Computed values

| formula | symmetry | case | theory | remark | result |
|---|---|---|---|---|---|
| Ni₃Au₂Cd₃ | Pmmm, No. 47 | (001) in-plane biaxial strain of -0.8% | PBE | - | distance from Ni to its farthest first-shell neighbor 2.947 Å; strain component in the direction normal to (001) 0.996 % |
| Hf₂ZrS₆ | - | two-dimensional structure, -2% in-plane biaxial strain | PBE | doubtful | electron effective mass 0.39 m_e |